Simulation summary

Task: estimate the PBEsol result for La2AgAuIn2Ga4 (#5).
Answer: heat of formation -0.55 eV atom⁻¹

Q: What does SCAN+rVV10 give for VWN2 (#25)?
A: The heat of formation is -0.86 eV atom⁻¹.